Computed values

At the HSE level, the (110) facet of Zr4AuIn3 in P4/mmm (11.0 Å thick) (remark: doubtful: it includes the strain energy of another functional's geometry) shows a surface energy of 1.45 J/m2.
According to r²SCAN, Zr3Ti3Ge2P in P-62m has a cell length a of 6.976 Å and a unit-cell parameter c of 3.741 Å.
At the HSE level, the (100) facet of Sc5Co in C2/m (20.3 Å thick) (remark: doubtful: it includes the strain energy of another functional's geometry) shows a surface energy of 1.16 J/m2.
According to HISS, ZrRh5Al4 in P4/mmm has a calculated VBM–CBM gap of 0.00 eV.
At the MACE-MPA-0 (machine-learned potential) level, Sr2Mg6Zn3 in P-62m shows a second-order elastic constant C44 of 19.42 GPa, a Hill-averaged Poisson ratio of 0.307, a longitudinal sound velocity vl (polycrystalline) of 3.943 km s⁻¹, a transverse elastic wave velocity in the polycrystal of 2.079 km s⁻¹ and an elastic-constant Debye temperature TD of 233.0 K.
According to HSE, a neutral V_{La} center in CsLaTe2 in R-3m (relative to the pure elements, supercell of 28 atoms) (remark: doubtful: it includes the strain energy of another functional's geometry) has an E_form of 8.36 eV.
According to r2SCAN+rVV10, a Tl_{In} center in HInO2 in P213 (on 1 of 8 sublattice sites) has a substitutional energy of 2.73 eV.
According to r²SCAN, a Cu_{Ti} center in Heusler TiCo2Al in Fm-3m (12.5% Cu doping) has a cell length a of 5.790 Å, an average bond length at the dopant site (8 nearest neighbors) of 2.477 Å and a relative variation of the volume per atom of -0.493 %.
At the r²SCAN level, the (0001) facet of Rh3In4 in R-3m (7.2 Å thick) shows a work function of 4.23 eV.
At the EAM (force field) level, Cu3Au5 in Amm2 shows a transverse elastic wave velocity in the polycrystal of 1.548 km s⁻¹ and an elastic-constant Debye temperature TD of 213.9 K.
According to rev-vdW-DF2, a Ta_{Ti} center in Ti2Rh5Si in Pbam (12.5% Ta doping) has a D(E) averaged from about 0.4 eV below to about 0.4 eV above EF of 0.387 states/eV per atom.
According to DD-RSH-CAM, a neutral V_{N} center in TaN in I41md (supercell size: 36 atoms) (remark: doubtful: the run may have ended in a false, metastable or unconverged electronic or spin state) has a calculated energy separation between the highest filled and lowest empty states of 0.000 eV and a maximum site-projected spin moment of 0.070 μB.
According to r²SCAN, a Mn_{Ti} center in TiS2 in I41/amd (on 1 of 8 sublattice sites) (remark: doubtful: the moment doesn't fit the electron count, so bands are partly filled on this k-mesh) has a cell spin magnetic moment of 2.897 μB and a maximum site-projected spin moment of 3.064 μB.
At the HSE level, a neutral V_{Ca} center in Ca2Cu3ZnGe4 in P-4m2 (supercell size: 30 atoms) shows a D(E) averaged from about 0.4 eV below to about 0.4 eV above EF of 0.300 states/eV per atom.
According to SevenNet-l3i5 (machine-learned potential), ordered Hg0.6Mg0.4S0.8Se0.2 in Imm2 has a formation energy from the elements of -0.51 eV/atom.
At the r²SCAN level, a neutral V_{P} center (site 3 of 3) in ordered GaP0.75Sb0.25 in P3m1 (supercell size: 32 atoms) shows an average displacement of first-nearest-neighbor atoms away from the defect site of -0.143 Å and a maximum change in position of a host atom of 0.488 Å.
At the r²SCAN level, a neutral V_{Zn} center (4-fold site) in Sr2Zn3InAl4 in P-4m2 (supercell size: 30 atoms) shows a D(E) averaged from about 0.4 eV below to about 0.4 eV above EF of 0.330 states/eV per atom.
At the MS-B86bl level, Hf2ZrC2N in Cm (remark: doubtful: it includes the strain energy of another functional's geometry) shows a formation energy from the elements of -1.26 eV/atom.
According to BLYP+D3, Na7LiO8 in C2/m has a calculated VBM–CBM gap of 2.01 eV.
According to r²SCAN, Nb5Ru3 in P4/mmm has a formation energy from the elements of -0.21 eV/atom.
According to HSE06+D3, AsP3Se6 in Cm has a mean separation ⟨d⟩ between phosphorus and its 3 closest neighbors of 2.399 Å and a mean separation ⟨d⟩ between arsenic and its 3 closest neighbors of 2.433 Å.
According to rev-vdW-DF2, a neutral B_{i} center in ZrTaSi in P4/nmm (relative to the pure elements, supercell of 24 atoms) (remark: doubtful: it includes the strain energy of another functional's geometry) has an E_form of 0.98 eV.
According to GGA-PBEsol, a Fe_{Mn} center in Na2MnGeO4 in Pc (on 1 of 4 sublattice sites) has a substitutional energy of 1.10 eV.
According to HISS, the (110) surface of NbPdSi in Pnma (6.5 Å film) (remark: doubtful: it includes the strain energy of another functional's geometry) has a surface energy of 2.45 J/m2.